Calculated properties

compound, space group, expt., functional, result
Sc4RuAg, No. 123, -, DFT (r2SCAN), magnetisation μ_0M 0.23 T; Fermi-level spin polarization 35 %
Cs3NpPu2Se6, No. 12, -, r2SCAN+rVV10, magnetisation μ_0M 0.40 T
CaMn2Cl6, No. 12, -, r2SCAN+U+rVV10, magnetisation μ_0M 0.53 T
iron cobaltite, No. 91, "Co2FeO4 (spinel, Fd-3m): saturation moment per atom 0.14 μB (0 K)", r2SCAN+U, magnetisation μ_0M 0.33 T
K2NpPu2S6, C2/m, -, r2SCAN+rVV10, magnetisation μ_0M 0.48 T
LaYC, No. 12, -, r2SCAN+rVV10, magnetisation μ_0M 0.023 T; Fermi-level spin polarization 17 %
Ti2O2F3, No. 9, -, r2SCAN+U, magnetisation μ_0M 0.14 T
rock-salt neptunium nitride, -, "saturation moment per atom 0.7 μB (NaCl type, extrapolated to 0 K)", DFT (r2SCAN), magnetisation μ_0M 1.40 T; Fermi-level spin polarization 57 %
KEuCr2O8, No. 12, -, DFT (r2SCAN), magnetisation μ_0M 0.33 T
Na6MnF12, No. 2, -, r2SCAN+U, magnetisation μ_0M 0.047 T
PdV4S8, No. 119, -, DFT (r2SCAN), magnetisation μ_0M 0.31 T; Fermi-level spin polarization 12 %
VFeSb, P-3m1, -, DFT (r2SCAN), magnetisation μ_0M 0.23 T; Fermi-level spin polarization -57 %